Computed values

MgNi2Ga [Pm-3m] was studied in DFT-PBEsol (remark: doubtful), where its ΔE relative to the Fm-3m configuration equals 3.417 meV/atom. Ba2MgWO6 [P4/mmm] (P4/mmm order with 67% unlike pairs) was studied in PET-OMAD-S (machine-learned potential), where its ΔE relative to the Fm-3m configuration equals 98.80 meV/atom.